r²SCAN+rVV10 run on Sr3CoIrO6 (space group R-3c), Nb on the Ir site (Nb_Ir), site fraction 1/4 finished: DOS near EF (about ±0.4 eV) = 0.294 states/eV per atom, degree of spin polarisation around EF = -80.14 %, net spin magnetic moment per cell = 14 μ_B, largest atomic spin magnetic moment = 2.724 μ_B
HISS run on Ta7Mo (space group C2/m) finished: DOS near EF (about ±0.4 eV) = 0.883 states/eV per atom
r²SCAN+SOC run on Y2ZrZn3 (space group P-3m1), neutral Zr-on-Y antisite, 36-atom cell finished: DOS near EF (about ±0.4 eV) = 0.839 states/eV per atom
AM05 run on La2Pd4InAl (space group P-3m1) finished: DOS near EF (about ±0.4 eV) = 0.552 states/eV per atom
HSE06 run on Ca2Pt3Sn (space group R-3m), Au on the Pt site (Au_Pt), site fraction 1/12 finished: DOS near EF (about ±0.4 eV) = 0.339 states/eV per atom
LDA run on Cu2HgGeSe2Te2 (space group C2), In on the Hg site (In_Hg), site fraction 1/4 finished: DOS near EF (about ±0.4 eV) = 0.188 states/eV per atom
vdW-DF2 run on NbCo (space group P21/m) finished: DOS near EF (about ±0.4 eV) = 0.866 states/eV per atom
HSE06 run on Ti7VMo4Co4 (space group Amm2), intermediate pair finished: DOS near EF (about ±0.4 eV) = 0.420 states/eV per atom
r²SCAN run on Sc2FeAl4Si2 (space group I4/mmm), neutral Al vacancy (V_Al), cell size N_atoms = 36 finished: DOS near EF (about ±0.4 eV) = 0.423 states/eV per atom
MS-PBEl run on Y7TaIr6Au2 (space group Imm2), far pair finished: DOS near EF (about ±0.4 eV) = 0.573 states/eV per atom
r²SCAN+SOC run on RuRhAl12 (space group Amm2), neutral B in an interstitial position (B_i), cell size N_atoms = 28 finished: DOS near EF (about ±0.4 eV) = 0.297 states/eV per atom
r²SCAN run on HfZrCGe (space group P-6m2), W on the Zr site (W_Zr), site fraction 1/8 finished: DOS near EF (about ±0.4 eV) = 0.381 states/eV per atom
HSE12 run on Sr2PdGa10 (space group I4/mmm), K substituting for Sr, 1 in 4 finished: DOS near EF (about ±0.4 eV) = 0.224 states/eV per atom
PBEsol run on V6W5Mo (space group Immm) finished: DOS near EF (about ±0.4 eV) = 0.856 states/eV per atom
PBEsol run on Ti2FeIr2CuAl2 (space group P-4m2), Zn on the Cu site (Zn_Cu), site fraction 1/4 finished: DOS near EF (about ±0.4 eV) = 0.557 states/eV per atom
PBEsol run on TaSn2S4Se2, Cl on the S site (Cl_S) (next to 3 Sn) in a sheet, site fraction 1/12 finished: DOS near EF (about ±0.4 eV) = 0.325 states/eV per atom